First-principles data

hexagonal Os (10-10) on hexagonal YSi$_2$ (10-10), coincidence cell 2
functional: r2SCAN+rVV10
ideal work of separation (W$_{sep}$): 4.68 J/m^2
minimum distance across the interface d$_{min}$: 2.28 Å
work function of Os minus that of YSi$_2$: 0.540 eV